DFT results

Within r²SCAN, substitutional cadmium on the aluminum site in Al3NiFe2U3 (P-62m) (1-in-9 replacement) (remark: doubtful) is found to have an average DOS within approximately ±0.4 eV of the Fermi level of 1.137 states/eV per atom, a spin polarization ratio near the Fermi energy of 47.20 %, a M_tot per cell of 12.72 μB and a largest on-site spin moment of 2.162 μB.

Within PBEsol, substitutional magnesium on the tin site in SnGa2Ca (Pnma) (1-in-8 replacement) is found to have an average DOS within approximately ±0.4 eV of the Fermi level of 0.286 states/eV per atom.

A neutral Ge vacancy (site 1 of 4) in Sn3Ge4Si5 (P1) (24-atom cell) was studied in HSE06, where its average DOS within approximately ±0.4 eV of the Fermi level equals 0.138 states/eV per atom.

Within vdW-DF2, Ga substituting for Zn in SrZnSn2 (P21/m) (25% Ga) is found to have an average DOS within approximately ±0.4 eV of the Fermi level of 0.259 states/eV per atom.

A neutral As vacancy in Y10Sn3As3 (P-62m) (32-atom cell) was studied in PBEsol, where its average DOS within approximately ±0.4 eV of the Fermi level equals 0.840 states/eV per atom.

Within rev-vdW-DF2, substitutional sulfur on the selenium site (8-fold site) in Pd3Se2 (Cmcm) (1-in-12 replacement) is found to have an average DOS within approximately ±0.4 eV of the Fermi level of 0.645 states/eV per atom.

Within EV93, Zn substituting for Ag (8-fold site) in La4Ag3Cu (P4/mmm) (1 in 12) is found to have an average DOS within approximately ±0.4 eV of the Fermi level of 1.097 states/eV per atom.

Substitutional tin on the vanadium site (8-fold site) in Mn4V3Si (R-3m) (1-in-12 replacement) was studied in SOGGA, where its average DOS within approximately ±0.4 eV of the Fermi level equals 0.637 states/eV per atom, its spin polarization ratio near the Fermi energy equals -37.34 %, its M_tot per cell equals 4.986 μB and its largest on-site spin moment equals 0.820 μB.

A neutral silver-on-copper antisite defect (site 1 of 2) in Cu2AgI4 (I-4) (35-atom simulation cell) was studied in HSE06, where its average DOS within approximately ±0.4 eV of the Fermi level equals 0.610 states/eV per atom.

Within r²SCAN, neutral interstitial oxygen in Zr4HfC5 (C2/m) (30-atom simulation cell) is found to have an average DOS within approximately ±0.4 eV of the Fermi level of 0.150 states/eV per atom.

Within r²SCAN+SOC, a neutral In-on-Ag antisite in Au3Ag2In (P-6m2) (24-atom cell) is found to have an average DOS within approximately ±0.4 eV of the Fermi level of 0.280 states/eV per atom.

Within TASK, a neutral indium vacancy in InPt3 (P63/mmc) (24-atom simulation cell) is found to have an average DOS within approximately ±0.4 eV of the Fermi level of 0.807 states/eV per atom.

Au substituting for Cu in Ti2CuH2 (I4/mmm) (1 in 5) was studied in PBEsol, where its average DOS within approximately ±0.4 eV of the Fermi level equals 0.762 states/eV per atom.

Within LDA, substitutional cadmium on the hafnium site in Hf2S (P63/mmc) (1-in-16 replacement) is found to have an average DOS within approximately ±0.4 eV of the Fermi level of 0.407 states/eV per atom.

Within MS1, Nb5TiGe3 (R3) is found to have an average DOS within approximately ±0.4 eV of the Fermi level of 0.541 states/eV per atom.

Substitutional palladium on the silicon site in BaSi2 (P6/mmm) (1-in-24 replacement) was studied in r²SCAN-L, where its average DOS within approximately ±0.4 eV of the Fermi level equals 0.470 states/eV per atom.

Neutral interstitial strontium in Pd6Ca8Sr (R-3) (30-atom simulation cell) was studied in BEEF-vdW, where its average DOS within approximately ±0.4 eV of the Fermi level equals 0.459 states/eV per atom.

Within SOGGA, neutral interstitial gallium in GaPd2Sc2 (Immm) (30-atom simulation cell) is found to have an average DOS within approximately ±0.4 eV of the Fermi level of 0.661 states/eV per atom.

Within HSEsol, a neutral aluminum vacancy in AlSc2Y (P4/mmm) (32-atom simulation cell) is found to have an average DOS within approximately ±0.4 eV of the Fermi level of 1.121 states/eV per atom.

Mg6In2Ga (Immm) was studied in PBEsol, where its average DOS within approximately ±0.4 eV of the Fermi level equals 0.361 states/eV per atom and its ΔH_mix relative to Mg8Ga (I4/mmm) and In8Ga (I4/mmm) equals -80.57 meV per atom.

Within optPBE-vdW, a neutral carbon-on-nitrogen antisite defect in Y6C2N (C2/m) (36-atom simulation cell) is found to have an average DOS within approximately ±0.4 eV of the Fermi level of 0.800 states/eV per atom.

Within PBEsol, Au2InSb (Pm) is found to have an average DOS within approximately ±0.4 eV of the Fermi level of 0.404 states/eV per atom.

Sb substituting for Ti in Ti2C (I41/amd) (1 in 16) was studied in PBEsol, where its average DOS within approximately ±0.4 eV of the Fermi level equals 0.582 states/eV per atom.

Within rVV10, RuCu3Ni2Pt2 (I4mm) is found to have an average DOS within approximately ±0.4 eV of the Fermi level of 1.340 states/eV per atom, a spin polarization ratio near the Fermi energy of -9.25 % and a largest on-site spin moment of 0.219 μB.

Within LDA, Al3Ga2 (R-3m) is found to have an average DOS within approximately ±0.4 eV of the Fermi level of 0.376 states/eV per atom.

Within PBEsol, a neutral indium vacancy in In2PAs (P3m1) (36-atom simulation cell) is found to have an average DOS within approximately ±0.4 eV of the Fermi level of 0.420 states/eV per atom.

Within optPBE-vdW, Zr3HfSTe7 (P3m1) is found to have an average DOS within approximately ±0.4 eV of the Fermi level of 0.309 states/eV per atom.

Zn2Rh4Sc2B (I4/mmm) was studied in r²SCAN+rVV10, where its average DOS within approximately ±0.4 eV of the Fermi level equals 0.341 states/eV per atom.

Substitutional sodium on the copper site (site 2 of 2) in famatinite-type Cu3SbSe4 (1-in-12 replacement) was studied in HSE06, where its average DOS within approximately ±0.4 eV of the Fermi level equals 0.048 states/eV per atom.

Substitutional tin on the copper site in infinite-layer CuSrO2 (1-in-8 replacement) was studied in HSE06, where its average DOS within approximately ±0.4 eV of the Fermi level equals 0.068 states/eV per atom.

Within BEEF-vdW, neutral interstitial sulfur in In5Te2SeS2 (C2/m) (30-atom simulation cell) is found to have an average DOS within approximately ±0.4 eV of the Fermi level of 0.345 states/eV per atom.

Zn4Ni2Cu2SiGe (P2/m) was studied in PBEsol, where its average DOS within approximately ±0.4 eV of the Fermi level equals 0.272 states/eV per atom, its shear modulus (VRH average) equals 66.24 GPa, its polycrystalline Young's modulus (Hill) equals 170.2 GPa, its frequency of the highest optical mode at Γ in the computed cell equals 376.3 cm-1, its ΔH_mix relative to CuNiZn2Ge (P2/m) and CuNiZn2Si (P2/m) equals -1.095 meV per atom and its νH equals 0.285.